Computed values

We ran hybrid DFT (HSE06) on the N-vacancy pair (N_O–V_O) in baddeleyite-type HfO₂ (on O bonded to 3 Hf at 2.08 Å on average and O bonded to 3 Hf at 2.08 Å on average, magnetization 0 μB per cell at charge +3 and 1 μB per cell at charge +2, not the lowest-energy form at charge +3) (remark: a lower electronic state was found; one charge is never the lowest (negative U); one vibration describes it poorly; such values missed their lab check) and found that its Huang–Rhys factor in charge state +3, starting from the geometry of charge state +2 is 34, its ħΩ (charge +3, +3/+2 configuration coordinate) is 61 meV, its Huang–Rhys factor in charge state +2, starting from the geometry of charge state +3 is 96 and its ħΩ (charge +2, +3/+2 configuration coordinate) is 36 meV.